{"compound": "the reaction CH3C(CH)CHC(CH2)CH3* + O* → CH3C(CH)CHC(CH)CH3* + OH* on Ru(10-15)", "method": "harmonic transition-state theory on optB88-vdW//rev-vdW-DF2", "remark": "the same calculation in rev-vdW-DF2 missed its lab check on barriers", "lg(kf/s⁻¹) at 200 °C, site-normalised, unit coverages": -2.3, "lg(kf/s⁻¹) at 300 °C, site-normalised, unit coverages": 0.4, "lg(kf/s⁻¹) at 400 °C, site-normalised, unit coverages": 2.2, "log10 of the reverse reaction rate per site in s⁻¹ at unit coverages and 300 °C": 0.5}
{"compound": "*NH3 + *O → *NH2 + *OH on the mixed Ni/Si-terminated NiSi(111) surface", "method": "harmonic transition-state theory on rev-vdW-DF2", "remark": "this method missed its lab check on barriers", "lg(kf/s⁻¹) at 200 °C, site-normalised, unit coverages": 6.8, "lg(kf/s⁻¹) at 300 °C, site-normalised, unit coverages": 7.7, "lg(kf/s⁻¹) at 400 °C, site-normalised, unit coverages": 8.4, "log10 of the reverse reaction rate per site in s⁻¹ at unit coverages and 300 °C": 6.1}
{"compound": "loss of one H atom from adsorbed CH3CHOH to the W(110) surface, leaving CH3CHO* and H*", "method": "harmonic transition-state theory on optB88-vdW//rev-vdW-DF2", "remark": "the same calculation in rev-vdW-DF2 missed its lab check on barriers", "log10(kf/s⁻¹) at 200 °C": 8.0, "log10(kf/s⁻¹) at 300 °C": 8.9, "log10(kf/s⁻¹) at 400 °C": 9.5, "log10 of the reverse reaction rate per site in s⁻¹ at unit coverages and 300 °C": -3.2}
{"compound": "elementary step Mo(NH3)Cl3* → Mo(NH3)Cl2* + Cl* on β-Mo2N(001) (Mo/N termination)", "method": "harmonic transition-state theory on optB88-vdW//rev-vdW-DF2", "remark": "the same calculation in rev-vdW-DF2 missed its lab check on barriers", "log10(kf/s⁻¹) at 200 °C": 12.4, "log10(kf/s⁻¹) at 300 °C": 12.4, "log10(kf/s⁻¹) at 400 °C": 12.4, "log10 of the reverse reaction rate per site in s⁻¹ at unit coverages and 300 °C": 10.1}